First-principles data

At the B3LYP-D4/C-PCM with no outer waters level, aqueous [La(OH)(H2O)7]²⁺ (dodecahedral, singlet) shows a bond length from La to hydroxide of 2.349 Å, a shortest bond length from La to water of 2.648 Å and a longest bond length from La to water of 2.713 Å.